Simulation summary

According to PBE, PtIn2 [No. 225] has a lowest optical phonon frequency at Γ (imaginary shown as negative) of 128.4 cm⁻¹. At the PBEsol level, TaW2 [Fmmm] (+1.5% biaxial strain in the (001) plane) shows a lowest optical phonon frequency at Γ (imaginary shown as negative) of 123.6 cm⁻¹. According to PBEsol, ordered SnS0.5Se0.5 [No. 123] has a lowest optical phonon frequency at Γ (imaginary shown as negative) of -45.61 cm⁻¹. At the r2SCAN level, an isolated sheet of IrO2 (biaxial in-plane strain ε = +0.5%) shows a lowest optical phonon frequency at Γ (imaginary shown as negative) of 421.1 cm⁻¹. At the r2SCAN+rVV10 level, GaAlNSb [No. 156] (remark: doubtful: differences from other cells or methods may come from unequal k-meshes, smearings or other settings) shows a lowest optical phonon frequency at Γ (imaginary shown as negative) of 64.56 cm⁻¹. At the SevenNet-0 (machine-learned potential) level, Y3NbO7 [Cmmm] shows a lowest optical phonon frequency at Γ (imaginary shown as negative) of -173.2 cm⁻¹. At the MACE-MPA-0 (machine-learned potential) level, Pb3ZrTi2O9 [No. 123] shows a lowest optical phonon frequency at Γ (imaginary shown as negative) of -211.5 cm⁻¹. According to PBE, a sheet of Sn2STe (+4% biaxial strain in its plane) has a lowest optical phonon frequency at Γ (imaginary shown as negative) of -110.0 cm⁻¹. At the PBEsol level, half-Heusler TaFeSb [No. 216] shows a lowest optical phonon frequency at Γ (imaginary shown as negative) of 184.6 cm⁻¹. At the PET-OMat-S (machine-learned potential) level, Sn3C2Si [Cm] shows a lowest optical phonon frequency at Γ (imaginary shown as negative) of 20.33 cm⁻¹. According to MACE-MPA-0 (machine-learned potential), ordered Ta0.25Nb0.75C [No. 166] has a lowest optical phonon frequency at Γ (imaginary shown as negative) of 93.43 cm⁻¹. According to PBE+D3(BJ), In3GaSe3S [No. 156] (2 GPa) has a lowest optical phonon frequency at Γ (imaginary shown as negative) of 24.92 cm⁻¹. According to PBE+D3(BJ), WSSe [No. 160] (biaxially strained by +0.75% in the (0001) plane) has a lowest optical phonon frequency at Γ (imaginary shown as negative) of 200.5 cm⁻¹. At the EAM (force field) level, omega-phase Ti shows a lowest optical phonon frequency at Γ (imaginary shown as negative) of -91.21 cm⁻¹. According to r2SCAN+D3(BJ), BiTeI [No. 186] has a lowest optical phonon frequency at Γ (imaginary shown as negative) of 16.14 cm⁻¹. At the GFN1-xTB (tight binding) level, 4H-Ge (biaxially strained by -2% in the (0001) plane) shows a lowest optical phonon frequency at Γ (imaginary shown as negative) of 39.90 cm⁻¹. According to LDA, ordered W0.25Mo0.75S2 [No. 187] (biaxially strained by -2.4% in the (0001) plane) has a lowest optical phonon frequency at Γ (imaginary shown as negative) of 27.89 cm⁻¹. According to PBEsol, CuPt-ordered In0.5Ga0.5Sb (biaxially strained by -0.75% in the (0001) plane) has a lowest optical phonon frequency at Γ (imaginary shown as negative) of 34.24 cm⁻¹. According to LDA, arsenolite (As2O3) [Fd-3m] has a lowest optical phonon frequency at Γ (imaginary shown as negative) of 90.03 cm⁻¹. At the PET-OMat-S (machine-learned potential) level, a sheet of WMoS4 (-1% biaxial strain in its plane) shows a lowest optical phonon frequency at Γ (imaginary shown as negative) of 145.6 cm⁻¹. According to Tersoff (force field), SiGe5 [No. 119] (1.5 GPa) has a lowest optical phonon frequency at Γ (imaginary shown as negative) of 129.2 cm⁻¹. According to AM05, RbZn2BO3Cl2 [R32] has a lowest optical phonon frequency at Γ (imaginary shown as negative) of 41.11 cm⁻¹. According to GFN1-xTB (tight binding), SnSi4C5 [P3m1] has a lowest optical phonon frequency at Γ (imaginary shown as negative) of 88.05 cm⁻¹. According to LDA, Al2NP [No. 187] has a lowest optical phonon frequency at Γ (imaginary shown as negative) of -289.5 cm⁻¹. At the PBE level, C3Hf3N8 [No. 44] shows a lowest optical phonon frequency at Γ (imaginary shown as negative) of -138.0 cm⁻¹. At the PBEsol level, an isolated sheet of GeBi2Te4 shows a lowest optical phonon frequency at Γ (imaginary shown as negative) of 28.99 cm⁻¹. At the SevenNet-l3i5 (machine-learned potential) level, WMoN2 [Pmma] shows a lowest optical phonon frequency at Γ (imaginary shown as negative) of -91.39 cm⁻¹. According to PET-OMat-S (machine-learned potential), α-GeTe (biaxially strained by +2% in the (0001) plane) has a lowest optical phonon frequency at Γ (imaginary shown as negative) of 80.15 cm⁻¹. At the LDA level, ordered In0.5Ga0.5N [No. 156] shows a lowest optical phonon frequency at Γ (imaginary shown as negative) of 106.7 cm⁻¹. According to LDA, ordered In0.5Ga0.5As [No. 156] has a lowest optical phonon frequency at Γ (imaginary shown as negative) of 46.01 cm⁻¹. At the PBEsol level, Sc2InN3 [P4/mmm] (+4.5% uniaxial strain along [001]) shows a lowest optical phonon frequency at Γ (imaginary shown as negative) of 78.09 cm⁻¹. At the PBEsol level, ordered Cs0.5K0.5Br [No. 164] (biaxially strained by -0.75% in the (0001) plane) shows a lowest optical phonon frequency at Γ (imaginary shown as negative) of 53.50 cm⁻¹ and a mean clamped-ion dielectric constant of 2.683.